Calculated properties

| crystal | system | method | remark | result |
|---|---|---|---|---|
| hydroxylated (111)-oriented slab of bixbyite Y2O3 with 3.1 bridged OH groups per nm² | surface Y atom (bonded to 6 O, and to Cl of the adsorbate; 1.4 Å below the adsorbate-free surface's top heavy atom) beside the adsorbed product of the step O-H* + TiCl4 → O-TiCl3* + HCl, surface coverage 0.52 nm⁻² | HSE06 ΔSCF on r²SCAN+rVV10 geometries | its lab check passed, but had no case like this; the product may have lower forms; less sure for a transition metal in a compound | EB(Y 3d5/2) − EB(substrate Y 3d5/2) 0.67 eV |
| H3PO4-assisted hydrolysis of the Si–O bond in the SiGe cluster model Si(GeH3)3-OH in aqueous solution | extra explicit waters: 3, etchant: 1 M, mechanism: associative | ωB97M-V/SMD//B3LYP-D4 | this method missed its lab check | gas-phase electronic contribution to ΔG‡ at 25 °C 28.7 kJ mol⁻¹; continuum solvation contribution to ΔG‡ at 25 °C -12.3 kJ mol⁻¹; zero-point energy contribution to the Gibbs free energy of activation at 25 °C 1.3 kJ mol⁻¹; finite-temperature enthalpy correction to the Gibbs free energy barrier (without ZPVE) at 25 °C -0.3 kJ mol⁻¹; entropy term (-TΔS) of the free energy barrier at 25 °C 59.3 kJ mol⁻¹ |
| pristine Co(0001) surface | reaction H2O → OH* + H* (dissociative adsorption), periodic surface cell, 0.84 nm² | r²SCAN+rVV10 | - | TS bond length of the H–O bond that is cleaved 1.24 Å; lower bound on ν_imag at the transition state 1213 cm⁻¹ |
| Al2O3/In0.5Ga0.5As(001) stack (As-terminated substrate) | As atom (bonded to 1 H at 1.51 Å, 1 As at 2.44 Å, 1 Ga at 2.50 Å and 1 In at 2.71 Å; bonded to the added H; 1.4 Å into the In0.5Ga0.5As from the interface) at a regular As-As bond with added 2 H (charge +2; 1.1 Å into the In0.5Ga0.5As from the interface) in a stack | HSE06 ΔSCF | atoms' shifts narrowly missed their lab check; one small model of the interface; the alloy is an ordered stand-in; atoms move off their sites | As 3d BE shift vs. the same atom without the defect 1.45 eV |
| amorphous In-Ga oxide (In:Ga = 1:2) | Ga atom (bonded to 4 O; to 5 O without the defect; 3.31 Å from the defect) at an O vacancy with one H 2.3 Å away (charge -1; as H on metal; the missing O was bonded to 1 In and 3 Ga; the metals nearest to the vacant site are Ga at 1.6 Å, Ga at 1.7 Å, Ga at 2.3 Å, In at 2.7 Å and Ga at 3.3 Å) | LAK on r²SCAN geometries | such values missed their lab check; a learned potential made the glass; metals trap two of the electrons, and in HSE06 such forms are almost never as stable as charge +1 | gallium-71 quadrupolar coupling C_Q -14.3 MHz |
| GaAs (F-43m) with Zr on 1.56% of the Ga sites (3.4×10²⁰ cm⁻³) | periodic array of neutral dopants, at the undoped r2SCAN lattice, no spin-orbit coupling | TASK on r²SCAN geometries | not checked against measurements | minority-channel Zr d-level centroid in the conduction band, E − E_VBM 2.42 eV; minority-spin Zr d conduction-band level bottom above the VBM 2.24 eV; upper edge of the minority-spin Zr d resonance in the conduction band relative to the VBM 2.58 eV; occupancy f of the Zr-d level in the CB (minority spin) 0.0 %; Zr weight of the minority-spin Zr d level in the CB 44 % |
| carbon-doped polar orthorhombic HfO2 (space group Pca2_1), C on 1.56% of anion sites, compensating V_O on 1.56% of O sites | Pbcm-mediated uniform switching, O displaced through the metal planes, Hf32CO62 supercell, no external stress | r2SCAN | the same calculation in r2SCAN+rVV10 missed its lab check; real films switch at far lower fields | intrinsic coercive field from the maximum slope of the switching path, forward 19.6 MV/cm; ideal coercive field from the steepest point of the switching energy profile, backward 19.6 MV/cm |
| shorted capacitor of polar (Pca21) Hf0.5Zr0.5O2 (001) on Ti-ended TiN(111) and under Pd(111) | 8 cation planes thick, ordered alloy, rock-salt TiN and fcc Pd strained to fit the film, abrupt single-domain model, polarization counted from cubic fluorite, at the bottom electrode | r²SCAN+rVV10 | this method missed its lab check; the top electrode is strained by up to 5.4%; includes any change in the interface's bonding | ΔφBn on switching P from pointing toward the electrode to pointing away from it 0.80 eV; effective screening length λ_eff 0.063 Å |